{"compound": "HfCu2", "space_group": "P6/mmm", "system": "(10-11) surface, 11.2 Å film", "method": "HSEsol", "theoretical band gap [eV]": 0.00}